crystal & symmetry & case & method & remark & A$_{iso}$(¹⁷⁷Hf) [MHz] & ¹⁷⁷Hf dipolar HFC A$_{dip}$ (A∥ = A$_{iso}$ + 2A_dip) [MHz] \\
\hline
HfO2 & Pca21 & N on O's site next to N on O's site, charge -1, spin 1/2, on the O site with 3 Hf at a mean 2.10 Å and the O site with 4 Hf at a mean 2.18 Å, about C1 symmetry, nucleus: Hf with 2 N at 2.10 to 2.15 Å and 5 O at 2.12 to 2.21 Å, 2.1 Å from the atom with the most spin & r2SCAN on HSE06 geometries & this charge is never the stable one; the electron may be partly the host's own; the isotropic part lacks core polarization & -32.3 & -0.44 \\